Calculated properties

corundum-type Ga₂O₃, H substituting for O, defect charge of +1 by PBEsol => distance from H to Ga (the 2 nearest Ga) 1.86 Å, stretching force constant between H and Ga (the 2 nearest Ga) 0.2 eV/Å², distance from H to Ga (the 3rd to 4th nearest Ga) 2.41 Å, stretching force constant between H and Ga (the 3rd to 4th nearest Ga) -0.8 eV/Å²